a Si vacancy near the SiO₂/4H-SiC(11̄00) interface (in 4H-SiC, 3.7 Å from interface 1, site coordinated by 4 C) was studied in HISS (remark: one site in one model; the defect moves or rebonds away from this site; the same calculation in HSE06 missed its lab check), where its trap energy ET − EV for the +2/+1 transition, with EV of 4H-SiC equals 1.37 eV, its trap energy ET − EV for the +1/0 transition, with EV of 4H-SiC equals 2.28 eV and its trap energy ET − EV for the 0/-1 transition, with EV of 4H-SiC equals 2.05 eV.